Computed values

compound & symmetry & functional & remark & result \\
\hline
C$_{7}$H$_{5}$As & Pc & r2SCAN+D3(BJ) & - & CBM effective mass 1.97 m₀ \\
AsS3F & Pc & PET-MAD-S 1.6+D3(BJ) (machine-learned potential) & without LO-TO splitting & highest-frequency Γ mode without LO–TO splitting 634 cm-1 \\